ordered ZnSi0.5Ge0.5Se3 [R3] (+0.75% uniaxial deformation along [0001]) was studied in optB88-vdW+U, where its theoretical VBM–CBM gap equals 0.2 eV.
Within PBEsol, TaW2MoP4 [P-6m2] is found to have a formation energy from the elements of -0.7 eV/atom.